Computed values

1. InGaZnO4 [P2/m], Se on O's site, Ga and Zn ordered in rows, charge +1, spin 1/2, on the O site with 2 Ga and 2 Zn at a mean 2.03 Å, about Cs symmetry, nucleus: O with 1 Zn at 1.94 Å and 3 In at 2.17 to 2.18 Å, 2.96 Å from the atom with the most spin: HSE06 hybrid DFT (remark: this charge is never the stable one) spin-up minus spin-down p occupation in the atom's PAW sphere 0.060 electrons
2. Si vacancy on Si-terminated fluorite CoSi2(111), non-reconstructed surface, lowest-γ termination: PBEsol + transition-state theory with r2SCAN vibrations (remark: the same calculation in r2SCAN missed its lab check on pure metals' adatoms; the vibrations may not be converged with the k-points; the vibrations' electronic state is unsure; this ideal face wouldn't be stable in equilibrium) log10 D of the defect itself, not weighted by its concentration, in cm²/s at 300 °C -11.8, log10(δD_s / cm³ s⁻¹) at 100 °C, stoichiometric crystal -45.0, log10(δD_s / cm³ s⁻¹) at 300 °C, stoichiometric crystal -32.9, log10(δD_s / cm³ s⁻¹) at 400 °C, stoichiometric crystal -29.5
3. HfSi [Pnma, #62], (201) surface, outer planes as cut: Si/Si/HfSi/Hf at depths of 0.0/0.3/0.9/1.5 Å, axes: 6.9 × 3.8 × 5.2 Å: RPBE//rev-vdW-DF2 (remark: not checked against measurements) surface energy (at mid-range chemical potentials) 1.93 J m⁻²
4. N-site-doped GaN (P63mc, [O]/([O]+[N]) = 2.78%, N_O = 1.2×10²¹ cm⁻³), neutral dopants in a periodic supercell, undoped r2SCAN lattice parameters, without SOC: HSE06 on r2SCAN geometries (remark: not checked against measurements) Fermi energy measured from the bottom of the conduction band in the dopant-free host with as many added electrons and a uniform neutralizing background 1.370 eV
5. Pt interstitial inside the layer of free-standing monolayer 1T-PtSe2: r2SCAN+rVV10 (remark: the same atoms are lower as another defect; not checked against measurements) formation energy of the neutral defect relative to bulk fcc Pt 2.94 eV, formation energy at q = 0 under platinum-rich conditions 2.94 eV, formation energy at q = 0 under selenium-rich conditions 4.00 eV
6. reaction Ni(Me-amd)* + H* → Ni* + HMe-amd* on Ni-terminated δ-Ni2Si(100) (axes b < a < c), HMe-amd: N,N'-dimethylacetamidine, Me-amd: N,N'-dimethylacetamidinate: harmonic transition-state theory on optB88-vdW//rev-vdW-DF2 (remark: the same calculation in rev-vdW-DF2 missed its lab check on barriers; the saddle is only one stage's, and another may be higher; DFT didn't follow the whole path) log10 of the forward rate coefficient in s⁻¹ per surface site at 200 °C, for unit coverages of the reactants 5.3, log10 of the forward rate coefficient in s⁻¹ per surface site at 300 °C, for unit coverages of the reactants 6.7, log10 of the forward rate coefficient in s⁻¹ per surface site at 400 °C, for unit coverages of the reactants 7.6, log₁₀(k_−1/s⁻¹), reverse step, per site with θ = 1 for each reacting adsorbate, T = 300 °C 7.5
7. Cu2O(100) with 5.6 bridging OH per nm² (a model of copper's native oxide) versus amorphous SiO2 with 4.1 OH per nm², initial uptake of HfCl4 after the inhibitor trimethoxy(propyl)silane (100 Pa; a layer with a one-molecule gap in each cell wherever it stays), precursor at 10 Pa: transition-state theory on HSE06-D3(BJ)//r2SCAN+rVV10 (no better than guessing on published processes) (remark: r2SCAN+rVV10 missed its lab check on sticking probabilities; first steps on ideal surfaces, not a film's selectivity; one patch of a glass that a learned potential made; the slab has a lower form; this approach missed its lab check on selectivity) base-10 logarithm of the oxidized-Cu-to-SiO2 uptake rate ratio at 150 °C 0.0, base-10 logarithm of the oxidized-Cu-to-SiO2 uptake rate ratio at 250 °C 0.0, base-10 logarithm of the oxidized-Cu-to-SiO2 uptake rate ratio at 350 °C 0.0
8. V2B3 [Cmcm, #63]: r2SCAN + Boltzmann transport (remark: this method missed its lab check) electrical resistivity due to phonon scattering at 373 K, current along a 17.9 uOhm cm, ρb(373 K), phonon-limited 23.2 uOhm cm, c-axis phonon-limited resistivity at 373 K 14.8 uOhm cm, direction-averaged phonon-limited resistivity at 373 K 18.0 uOhm cm
9. dissociative ionization of gas-phase GaOBr by electron impact to give GaBr⁺ + O + 2e⁻: r2SCAN-D4//ωB97X-D3(BJ) (remark: not checked against measurements) thermodynamic threshold energy at 0 K 12.85 eV
10. *CF2O → *CF2 + *O over Mo(110): harmonic transition-state theory on RPBE//rev-vdW-DF2 200 °C forward rate constant, log10(k/s⁻¹) 11.8, 300 °C forward rate constant, log10(k/s⁻¹) 12.0, 400 °C forward rate constant, log10(k/s⁻¹) 12.2, log₁₀(k_−1/s⁻¹), reverse step, per site with θ = 1 for each reacting adsorbate, T = 300 °C 3.0, log10 of the reactive uptake coefficient per gas-surface collision at T = 300 °C -0.6
11. reaction TiCpCl3* + SiCl3* → TiCpCl2* + SiCl4* on Si-terminated C54-TiSi2(111): rev-vdW-DF2 (remark: DFT didn't follow the whole path; further bonds break past the saddle) breaking Ti-Cl bond distance at the TS 3.78 angstrom, transition-state Cl–Si distance for the bond being formed 2.27 angstrom, magnitude of the imaginary vibrational wavenumber at the saddle point, slab kept rigid 18 1/cm, net charge on the adsorbate at the saddle point (Bader partitioning) -1.03 e, ZPE correction to Ea,fwd -0.01 eV
12. gas-phase dissociative electron attachment e⁻ + SiPhF2 → SiPhF + F⁻: PBE0-D3(BJ)//ωB97X-D3(BJ) (remark: not checked against measurements) thermodynamic threshold energy at 0 K 1.84 eV
13. CH3C(N)N* dissociation to CH3CN* + N* on the CoAl(110) surface exposing both Al and Co: harmonic transition-state theory on rev-vdW-DF2 (remark: this method missed its lab check on barriers) 200 °C forward rate constant, log10(k/s⁻¹) 1.0, 300 °C forward rate constant, log10(k/s⁻¹) 3.2, 400 °C forward rate constant, log10(k/s⁻¹) 4.8, log₁₀(k_−1/s⁻¹), reverse step, per site with θ = 1 for each reacting adsorbate, T = 300 °C -1.6
14. wurtzite GaN with Zn on 4.17% of the cation sites and O on 4.17% of the anion sites, 0 GPa, Ga46Zn2N46O2 quasirandom supercell, single configuration: r2SCAN+rVV10 mean Ga charge state from Bader partitioning, positive for electron loss 1.67 e, mean Zn charge state from Bader partitioning, positive for electron loss 1.14 e, mean N charge state from Bader partitioning, positive for electron loss -1.67 e, mean O charge state from Bader partitioning, positive for electron loss -1.34 e
15. O vacancy in the near-interface region of SiO2 on strained Si0.75Ge0.25(110) (matched to Si), 4.7 Å from interface 2 in a-SiO2, coordinated by 2 Si: HSE06 hybrid DFT (remark: one site in one model) total spin magnetization in charge state +1 1 μ_B, smallest Si-Si interatomic distance across the vacant site (charge state +1) 4.63 angstrom, largest atomic Hirshfeld spin population, on Si, charge state +1 0.66 μ_B
16. anatase TiO2 with 1 Mg for Ti and 2 F for O in 8 formula units, lowest arrangement found, stress-free, space group Cm, the ideal anatase cell's axes a ≤ b, single domain at 0 K and fixed strain: DFT (PBEsol) (remark: the same calculation in r2SCAN+rVV10 missed its lab check) relative permittivity εr in the a direction from the D–E chord between ±1 MV/cm 60.2, induced polarization along the a axis at 1 MV/cm for the stiffer field polarity 5.12 μC/cm2, ESD at 1 MV/cm along a (stiffer bias polarity) 2.48 J/cm³, field-induced polarization along a at 1 MV/cm (softer sense) 5.37 μC/cm2, stored energy density at 1 MV/cm along a (softer field polarity) 2.65 J/cm³